Calculated properties

At the HSE06 level, Hg(Al) (site 2 of 2) in monoclinic calcium monoaluminate (space group No. 11) (on 1 of 16 sublattice sites) (remark: doubtful: two programs disagree under PBEsol) shows a substitutional energy of 11.32 eV.
According to LDA, Si(Te) in tetradymite-type Bi₂Se₂Te (on 1 of 7 sublattice sites) has a substitutional energy of 2.52 eV.
At the HSE06 level, S(P) in orthorhombic InGaPSb (space group No. 24) (on 1 of 8 sublattice sites) (remark: doubtful: it includes the strain energy of another functional's geometry) shows a substitutional energy of 0.47 eV.
At the r2SCAN-L level, Sb substituting for Te (site 3 of 3) in Hf4S4SeTe3 (space group P1) (1 in 6) (remark: doubtful: it includes the strain energy of another functional's geometry) shows a substitutional energy of 1.43 eV.
At the MACE-MPA-0 (machine-learned potential) level, Be(Fe) in α-iron disilicide (on 1 of 8 sublattice sites) shows a substitutional energy of 2.30 eV.
At the rVV10 level, Zr(Ti) (site 1 of 2) in monoclinic NbTi₂SnS₈ (space group No. 5) (on 1 of 8 sublattice sites) shows a substitutional energy of -0.67 eV.
At the rev-vdW-DF2 level, Ga(Ti) in NiAs-type titanium(II) selenide (on 1 of 18 sublattice sites) (remark: doubtful: it includes the strain energy of another functional's geometry) shows a substitutional energy of 2.68 eV.
At the HSE06 level, Pt(Ir) in tetragonal Mg₅IrPd₄ (space group No. 123) (on 1 of 4 sublattice sites) shows a substitutional energy of -1.18 eV.
At the PBEsol level, Mg substituting for In in InGa4AlP6 (space group C2) (1 in 4) shows a substitutional energy of 0.26 eV.
According to r2SCAN, In substituting for Al (next to 1 As and 3 P) in Al3B2P4As (space group Cm) (1 in 21) has a substitutional energy of 1.07 eV.
According to PBEsol, Bi(Sb) (4-fold site) in orthorhombic BaPdZnSb₂ (space group No. 67) (on 1 of 12 sublattice sites) has a substitutional energy of 0.36 eV.
At the r2SCAN level, Se substituting for P (site 1 of 6) in In4Al3P6Sb (space group P1) (1 in 12) (remark: doubtful) shows a substitutional energy of 0.60 eV.
At the SCAN+rVV10 level, Se(Te) in cubic BeZn₃Te₄ (space group No. 215) (on 1 of 16 sublattice sites) (remark: doubtful: it includes the strain energy of another functional's geometry) shows a substitutional energy of -0.55 eV.
At the PET-MAD-S 1.6 (machine-learned potential) level, H(N) (site 1 of 2) in monoclinic Nb₃CN₂ (space group No. 4) (on 1 of 8 sublattice sites) shows a substitutional energy of 2.23 eV.
At the HSE06 level, Al(Sn) in D019 Ti₃Sn (on 1 of 6 sublattice sites) (remark: doubtful: it includes the strain energy of another functional's geometry) shows a substitutional energy of 0.02 eV.
According to LDA, Br(S) in monoclinic Ag₂HgSiSSe₃ (space group No. 8) (on 1 of 4 sublattice sites) has a substitutional energy of 0.43 eV.
According to r2SCAN, Te(Sb) (site 2 of 2) in a sheet of InSbSe (on 1 of 12 sublattice sites) (remark: doubtful) has a substitutional energy of 0.71 eV.
At the AM05 level, Ru substituting for Y (17-fold site) in YSi3 (space group I4/mmm) (1 in 8) (remark: doubtful: it includes the strain energy of another functional's geometry) shows a substitutional energy of 2.56 eV.
At the PBEsol level, B substituting for Si in monoclinic Cu2SiS3 (space group Cc) (1 in 6) shows a substitutional energy of 0.75 eV.
At the PBEsol level, Sn(Ga) in tetragonal LiZn₂GaSe₄ (space group No. 121) (on 1 of 4 sublattice sites) shows a substitutional energy of 1.42 eV.
At the r2SCAN level, C(O) in cubic Zr₄O (space group No. 221) (on 1 of 7 sublattice sites) shows a substitutional energy of 3.99 eV.
At the HSE06 level, Na(Pt) (site 3 of 3) in tetragonal Pt₃Al (space group No. 127) (on 1 of 24 sublattice sites) (remark: doubtful: a label or description may not fit the structure that was computed) shows a substitutional energy of 1.11 eV.
At the r2SCAN+D3(BJ) level, S(Se) in kesterite copper zinc tin selenide (space group No. 82) (on 1 of 20 sublattice sites) shows a substitutional energy of -0.32 eV.
At the LDA level, Ga(S) (site 2 of 3) in monoclinic zirconium trisulphide (space group No. 11) (on 1 of 36 sublattice sites) (remark: doubtful: it includes the strain energy of another functional's geometry) shows a substitutional energy of 1.46 eV.
According to MS-PBEl, Ti(Mo) in rhombohedral V₇Mo (space group No. 166) (on 1 of 4 sublattice sites) (remark: doubtful: it includes the strain energy of another functional's geometry) has a substitutional energy of 0.57 eV.
At the r2SCAN level, S(Ge) in diamond-cubic germanium (on 1 of 54 sublattice sites) (remark: doubtful) shows a substitutional energy of 1.39 eV.
At the r2SCAN level, Nb(Zr) in hexagonal ZrCu₂Ga (space group No. 194) (on 1 of 8 sublattice sites) shows a substitutional energy of 1.14 eV.
At the HSE06 level, I(S) in rhombohedral MgHgS₂ (space group No. 166) (on 1 of 14 sublattice sites) (remark: doubtful: it includes the strain energy of another functional's geometry) shows a substitutional energy of 1.61 eV.
According to HSE06, In substituting for Ge in L12 Ni3Ge (space group Pm-3m) (1 in 8) has a substitutional energy of 1.18 eV.
At the TM level, Te(Sb) (site 1 of 2) in trigonal Ga₄PAs₂Sb (space group No. 156) (on 1 of 6 sublattice sites) (remark: doubtful: it includes the strain energy of another functional's geometry) shows a substitutional energy of 0.35 eV.
According to HSE06, Al(Mg) (site 1 of 2) in monoclinic MgCd₂ZnO₄ (space group No. 8) (on 1 of 4 sublattice sites) (remark: doubtful: it includes the strain energy of another functional's geometry) has a substitutional energy of -0.97 eV.
At the r2SCAN-L level, Bi(In) (next to 2 Sb and 4 Se) in tetragonal In₂SbSe (space group No. 123) (on 1 of 16 sublattice sites) (remark: doubtful: it includes the strain energy of another functional's geometry) shows a substitutional energy of 0.49 eV.